Simulation summary

Within r²SCAN, a freestanding (110) thin film (t = 1.05 nm) of AlRu (space group No. 221) (5 atomic planes, ordered array of 7.9 F adatoms per nm² on the upper surface) (remark: not checked against measurements; magnetic here, unlike the bulk, perhaps spuriously) is found to have a fluorine adsorption energy ΔE_ads per adatom (referenced to ½ F2, negative if favorable, without zero-point correction) of -3.72 eV.
A freestanding (110) thin film (t = 0.63 nm) of AlRh (space group No. 221) (3 atomic planes, ordered array of 8 F adatoms per nm² on the upper surface) was studied in RPBE on rescaled r²SCAN geometries (remark: not checked against measurements), where its fluorine adsorption energy ΔE_ads per adatom (referenced to ½ F2, negative if favorable, without zero-point correction) equals -3.33 eV.
A freestanding (111) thin film (t = 0.66 nm) of Rh (space group No. 225) (3 atomic planes, ordered array of 8 F adatoms per nm² on the upper surface) was studied in PBEsol on rescaled r²SCAN geometries (remark: not checked against measurements), where its fluorine adsorption energy ΔE_ads per adatom (referenced to ½ F2, negative if favorable, without zero-point correction) equals -2.51 eV.
Within PBEsol, a freestanding (110) thin film (t = 0.8 nm) of AlCo (space group No. 221) (4 atomic planes, ordered array of 8.9 F adatoms per nm² on the upper surface) (remark: not checked against measurements) is found to have a fluorine adsorption energy ΔE_ads per adatom (referenced to ½ F2, negative if favorable, without zero-point correction) of -3.72 eV.
A free-standing 0.64 nm thick (0001) film of Ru (space group P63/mmc) (3 atomic layers, with 7.9 F atoms/nm² adsorbed in an ordered layer on the top face) was studied in r²SCAN (remark: not checked against measurements), where its fluorine adsorption energy ΔE_ads per adatom (referenced to ½ F2, negative if favorable, without zero-point correction) equals -3.12 eV.
Within PBEsol on rescaled r²SCAN geometries, a free-standing 0.64 nm thick (001) film of TiSi2 (space group Fddd) (with a the shortest axis and c the longest, 3 atomic layers, with 5.1 F atoms/nm² adsorbed in an ordered layer on the top face) (remark: not checked against measurements) is found to have a fluorine adsorption energy ΔE_ads per adatom (referenced to ½ F2, negative if favorable, without zero-point correction) of -4.38 eV.
A freestanding (110) thin film (t = 0.99 nm) of Al2Cu (space group No. 140) (atomic layers: 9, termination: Al on both faces, as-cut spacing to next Al layer: 1.35 Å, adsorbate: ordered F on top face, coverage: 4.9 atoms/nm²) was studied in r²SCAN (remark: not checked against measurements), where its fluorine adsorption energy ΔE_ads per adatom (referenced to ½ F2, negative if favorable, without zero-point correction) equals -4.85 eV.
A free-standing 1.21 nm thick (110) film of NiAl (space group Pm-3m) (6 atomic layers, with 8.6 F atoms/nm² adsorbed in an ordered layer on the top face) was studied in PBEsol on rescaled r²SCAN geometries (remark: not checked against measurements), where its fluorine adsorption energy ΔE_ads per adatom (referenced to ½ F2, negative if favorable, without zero-point correction) equals -3.68 eV.